Computed values

transition-state theory on r2SCAN+rVV10 gives the reaction O-H* + BH3 → O-BH2* + H2 (first ligand exchange) on hydroxylated monoclinic HfO₂(1̄11), with 2.3 terminal OH and 2.3 bridging OH per nm² (1.31 nm² cell) (remark: this method missed its lab check on barriers; other bonds change too) a log_10 k(100 °C) for barrier crossing by the adsorbed reactant (k in s⁻¹) of 4.3, a log_10 k(200 °C) for barrier crossing by the adsorbed reactant (k in s⁻¹) of 6.4, a log_10 k(300 °C) for barrier crossing by the adsorbed reactant (k in s⁻¹) of 7.7 and a log_10 k(400 °C) for barrier crossing by the adsorbed reactant (k in s⁻¹) of 8.7.

rev-vdW-DF2 on r2SCAN+rVV10 geometries predicts that one Cl2 molecule in TiSi₂O₆ (amorphous) (remark: not checked against measurements; a learned potential made the glass; for the intact gas, which may also react with the glass; in some cells counted from a lower form of the glass) has a median lowest-site insertion energy E_ins (5 cells, free-gas reference, negative = bound) of -0.47 eV.

r2SCAN gives one extra Fe atom in HfN (Fm3̄m) (having taken the site of one N, which it pushed off) a q_Bader(Fe) of -1.45 e, a μ(Fe) of 0 μ_B, a trace of the relaxation volume tensor of 21.3 Å^3, a closest Fe-N contact of 1.79 Å and a closest Fe-Hf contact of 2.28 Å.

r2SCAN molecular dynamics gives one impact of a neutral 5 eV F atom on bare (111) face of Cu (incident along the normal, on a line that passes 0.71 Å from Cu at the top and 1.90 Å from Cu at the top, slab at 0 K) (remark: not checked against measurements; a longer run might end differently; one trajectory, not a mean) a relaxed retained-F depth below the host's top atom, negative above it of -1.5 Å and a N_broken, slab bonds still broken between remaining atoms after relaxing of 0.00.

LAK ΔSCF on r2SCAN geometries gives the O atom (of those within 4 Å) whose 1s level changes most at an O vacancy holding one H (charge -1; with two electrons trapped on metals) in amorphous multicomponent oxide with In, Ga and Zn cations in a mole ratio of 1:2:1 (remark: not checked against measurements; a learned potential made the glass; some sites may ionize in a larger cell; some sites aren't minima in HSE06; some sites include a lasting rearrangement of the glass; most sites are probably less stable than at charge +1) an O 1s XPS BE shift variability between sites (1 SD, n = 28) of 0.43 eV.

HSE06-D3//r2SCAN+rVV10 predicts that BCl₃ on alpha-cristobalite SiO₂(101) bearing 4.9 surface OCH₃ groups per nm² (coverage 0.61 per nm², reacted: split into BCl2 (on O) and CH3Cl (with CH3 from the surface, unbound), 1 B-Cl bond opened) (remark: not checked against measurements; other products may be lower) has an E_ads for reactive adsorption from the gas phase (negative if exothermic) of -1.24 eV.

LAK on r2SCAN geometries gives a Zn atom (bonded to 5 O at 2.00 to 2.10 Å) in non-crystalline Ga-Zn oxide of metal composition Ga:Zn = 1:2 (defect-free, quenched sample 3) (remark: such values missed their lab check; a learned potential made the glass) a ⁶⁷Zn quadrupolar coupling constant C_Q of 19.9 MHz.

harmonic transition-state theory on optB88-vdW//rev-vdW-DF2 gives the reaction Si₃H₈* → SiH₃SiHSiH₃* + H* on Si-terminated TaSi₂(101̄2) precovered with 7.9 CH₃ per nm² (1.53 nm² cell) (remark: the same calculation in rev-vdW-DF2 missed its lab check on clean surfaces' barriers; the layer has a lower arrangement that the search missed; the saddle has no imaginary mode on a rigid slab; the surface itself rearranges; counts from the reactant's rearranged layer; the top may be too high, as its layer is in a higher form than the reactant's; any barrier to entering the layer is left out; the saddle is mainly another motion than the bond's breaking; further bonds break past the saddle) a log10 of the probability of reaction per impinging gas molecule at 300 °C, provided the layer does not block it of -19.1.

r2SCAN gives CdSe (F4̄3m) (in tension along [111], other stresses relaxed) an energy relative to the unstrained structure at 15% tensile strain of 117.5 meV atom⁻¹, an energy relative to the unstrained structure at 16.4% tensile strain of 138.2 meV atom⁻¹, an energy relative to the unstrained structure at 17.5% tensile strain of 153.6 meV atom⁻¹, an energy relative to the unstrained structure at 18.1% tensile strain of 162.4 meV atom⁻¹, an energy relative to the unstrained structure at 18.8% tensile strain of 171.1 meV atom⁻¹ and an energy relative to the unstrained structure at 20% tensile strain of 187.4 meV atom⁻¹.

r2SCAN+rVV10 gives the reaction O-H* + SiMe(OMe)3 → O-SiMe(OMe)2* + MeOH (first ligand exchange) on hydroxylated α-Al₂O₃(0001) surface bearing 15.3 bridging OH per nm² (1.37 nm² cell) a ZPE contribution to the adsorption energy of the intact reactant of 0.02 eV and a vibrational zero-point energy of the separated products relative to the separated reactants of -0.04 eV.

r2SCAN with semicore states predicts that an O atom (bonded to 3 In and 1 Zn at 2.03 to 2.32 Å) in amorphous In-Zn oxide (In:Zn = 5:1) (defect-free, quenched sample 4) (remark: such values missed their lab check; a learned potential made the glass) has a ¹⁷O NMR quadrupolar coupling parameter C_Q of 4.53 MHz.

RPBE on rescaled PBEsol geometries gives the Al impurity on the (111) surface of Ir (Fm3̄m) (unreconstructed, with the B step (close-packed, with a triangular microfacet), on the vicinal (332) surface with terraces 12.5 Å wide, one Al per 8.1 Å of step) (remark: the same calculation in r2SCAN+rVV10 missed its lab check) a step-edge binding energy Eb (most favourable terrace site to most favourable step site, positive for attraction to the step) of 0.37 eV, a ΔE_step per unit step length (Al, terrace → step) of -45 meV/Å, a log₁₀ of the step/terrace Boltzmann population ratio per site at 25 °C (lowest-energy site of each, dilute limit) of 6.3, a log₁₀ of the step/terrace Boltzmann population ratio per site at 200 °C (lowest-energy site of each, dilute limit) of 4.0 and a log₁₀ of the step/terrace Boltzmann population ratio per site at 400 °C (lowest-energy site of each, dilute limit) of 2.8.

r2SCAN predicts that an O atom (bonded to 3 In and 1 Zn; 2.70 Å from the defect) at interstitial H (charge -1; as H on metal; nearest metals Zn at 1.7 Å, In at 1.9 Å, In at 2.7 Å, In at 3.1 Å and In at 3.2 Å) in non-crystalline In-Zn oxide of metal composition In:Zn = 2:1 (remark: not checked against measurements; a learned potential made the glass; usually not the lowest form at this charge; without the cell's charged background, about 0.2 eV higher per unit of positive charge; with the core hole its sign may differ) has an O 1s binding energy shift without final-state effects, relative to the O average in the defect-free film of -0.36 eV and an O 1s binding energy shift in the initial-state approximation, relative to the same atom without the defect of -0.08 eV.

r2SCAN+rVV10 gives the etch step (*Ge)GeI3 + I(g) → *Ge• + GeI4(g) (I• breaking the last Ge-Ge back bond) on (111) surface of germanium with one H atop every top-layer Ge atom (1.25 nm² cell) (remark: its electronic state is in doubt; other bonds change too; without the halogen atom's spin-orbit coupling) a difference in zero-point vibrational energy between the separated products and the separated reactants of -0.01 eV.

r2SCAN+rVV10//rev-vdW-DF2 predicts that H₂O adsorbed on C₂H₅-precovered Ru(0001) with 5.9 C₂H₅ per nm² (1.02 nm² cell) (remark: the same calculation in rev-vdW-DF2 missed its lab check on clean surfaces; it binds differently on the clean surface) has a change in adsorbate binding energy from the clean surface (positive = weakened, negative = strengthened) of 0.50 eV.

ωB97M-V//ωB97X-D3(BJ) predicts that the gas-phase dissociative ionization e⁻ + ScH(NEtMe)2 → ScH(NEtMe)⁺ + NEtMe + 2 e⁻ (remark: not checked against measurements) has a 0 K thermochemical limit for the reaction of 9.32 eV.

r2SCAN predicts that the substitutional Cu-Cl pair (both on Mo sites) in Mo (Im3̄m) (108-site supercell, 2.60 Å apart, on lattice sites 2.73 Å apart, sharing 1 host neighbour) has a closest Cl-Mo contact of 2.45 Å and a Cl off-site displacement of 0.63 Å.

r2SCAN+rVV10 gives the removal of one surface atom as NH3(g) on HBr-adsorbed β-Si₃N₄(101̄0) (4.5 molecules/nm², initially bare) (1.32 nm² cell) (remark: not checked against measurements; a rebuilt layer, which a real surface needn't reach; an upper bound) an energy cost of removal at the easiest site found, with any ligands abstracted from the surface of 6.97 eV.

RPBE//r2SCAN+rVV10 predicts that the reaction In(CH3)2* → InCH3* + CH3* (decomposition of an adsorbed fragment; the group's CH3 moves to a surface As atom that is bonded to its site, and its In atom bonds to a surface As atom that is two bonds from its site) at a threefold atom at the trench's edge and the dimer atom that it bears (Ga-CH3 and As-In(CH3)2) on otherwise pristine GaAs(001)-(2×4)β2 (2.55 nm² cell) (remark: not checked against measurements; the surface rearranged as it relaxed) has a reaction energy for forming the product at the most favorable site found of -0.02 eV.

PBEsol on HSE06 geometries gives Hg(Zr) in m-ZrO₂ (charge -1, spin 1/2, about C1 symmetry, nucleus: O with 2 Zr at 2.01 to 2.10 Å and 1 Hg at 2.12 Å, 2.69 Å from the atom with the most spin) (remark: this charge is never the stable one) an isotropic ¹⁷O HFCC of -38.9 MHz, an A_dip(¹⁷O) (A∥ = A_iso + 2A_dip) of -28.7 MHz, an e²qQ/h for ¹⁷O of -5.12 MHz and an integrated spin magnetization in the atom's Voronoi volume of 0.179 electrons.

HSE06 predicts that Sb(La) in A-type La₂O₃ (net spin 0 μB at charge +2 and 1 μB at charge +1, in a metastable form at charge +2) (remark: one charge is never the lowest (negative U); such barriers missed their lab check, and real ones can be far lower) has a Marcus barrier for conduction-band electron capture by the +2 charge state of 0.53 eV.

HSE06 predicts that the (Zn(Ga) + S(O)) complex in monoclinic Ga₂O₃ (charge 0, spin 1/2, on the Ga site with 4 O at a mean 1.84 Å and the O site with 3 Ga at a mean 1.91 Å, about Cs symmetry, nucleus: Ga with 5 O at 1.94 to 2.12 Å and 1 S at 2.32 Å, 2.32 Å from the atom with the most spin, mean of 2 alike) (remark: this charge is never the stable one; the isotropic part lacks core polarization) has a Fermi contact term for ⁶⁹Ga of -50.4 MHz and a Ga-69 dipolar hyperfine constant A_dip (A∥ = A_iso + 2A_dip) of -0.71 MHz.

r2SCAN predicts that Ni(Al) in ordered Ga₀.₈₇₅Al₀.₁₂₅As (F4̄3m) (an ordered alloy) has a Bader charge of the Ni atom in charge state 0 of 0.37 e, a Bader charge of the Ni atom in charge state -1 of 0.34 e and a Bader charge of the Ni atom in charge state -2 of 0.19 e.

LDA on r2SCAN+rVV10 geometries gives a shorted capacitor of wurtzite Al0.67Sc0.33N (0001) between Ti-ended TiN(111) electrodes (8 cation planes thick, ordered alloy with zigzag chains of the rarer cation, rock-salt TiN strained to fit the film, abrupt single-domain model, with W in place of the metal of the electrode's first plane at its top interface, polarized away from the top interface) (remark: the same calculation in HSE06 missed its lab check; the electrode is strained by up to 5.6%; an electrode reconstructed) an n-type SBH (polarization away from the interface) of 0.52 eV, an EC − EF at the interface that the polarisation points towards of 1.38 eV, a Φp (P pointing away from the interface) of 2.33 eV and a hole Schottky barrier height with polarization pointing toward the interface of 1.48 eV.